DFT results

crystal	case	method	remark	result
amorphous SiO2 with a surface OH density of 4.1 nm⁻²	reaction (O)2Zr(C5H5)(NMe2)* + H2O → (O)2Zr(C5H5)(OH)* + HNMe2 (co-reactant's ligand exchange; following O-H* + ZrCp(NMe2)3 → O-Zr(C5H5)(NMe2)2* + HNMe2 and then O-H* + O-Zr(C5H5)(NMe2)2* → (O)2Zr(C5H5)(NMe2)* + HNMe2; the grafted Zr is bonded to two O of the surface), 1.45 nm² cell	transition-state theory on rev-vdW-DF2//r2SCAN+rVV10	r2SCAN+rVV10 missed its lab check on barriers; a higher saddle may lie on the way; one patch of a glass that a learned potential made; the reference surface relaxed to a lower form	log10(k/s⁻¹) from the adsorbed state at 300 °C 6.0; log10(k/s⁻¹) from the adsorbed state at 400 °C 6.7
β-Si3N4(0001) with 6.0 Cl and 6.0 NH per nm²	etch step (*N)2(*NH)SiCl + HF(g) + H2O(g) → (*N)2SiClF + *NH2 + H2O(g) (HF breaking the Si-N back bond (to *NH), with H2O as the proton's relay), 1.50 nm² cell	transition-state theory on r2SCAN+rVV10	this method missed its lab check on barriers; a lower path may exist; the path runs on past a lower adduct	log10(k/s⁻¹) for barrier crossing from the adsorbed state at 25 °C -26.3; log10(k/s⁻¹) for barrier crossing from the adsorbed state at 250 °C -11.2; log10(k/s⁻¹) for barrier crossing from the adsorbed state at 600 °C -3.3